[r²SCAN] PbF3 (P1): V/N = 14.8 Å3/atom
[r²SCAN] Y2Co3Al (R32, No. 155): V/N = 16.8 Å3/atom